DFT results

Within DFT-r2SCAN, interstitial rhenium (Re_i) diffusion in HfB2 (No. 191) is found to have a magnetic moment of the rhenium atom in the minimum-energy configuration of 0 Bohr magnetons, a defect-induced volume change upon relaxation, lowest-energy state of 32.3 Å³ and a minimum Re-B distance in the ground state of 2.01 Å.